DFT results

r²SCAN+rVV10 gives a parallel bilayer of MoS2 in AbA BcB stacking (sites lettered from the bottom, anions in capitals) (remark: not checked against measurements) a zone-center VBM energy with the top-side vacuum level set to zero of -5.736 eV, a VBM weight on layer 1 from the bottom of 47 %, a VBM weight on layer 2 from the bottom of 53 %, a conduction band minimum at K relative to the top vacuum level of -4.436 eV, a share of the CBM partial charge density in layer 1 from the bottom of 100 % and a share of the CBM partial charge density in layer 2 from the bottom of 0.00 %.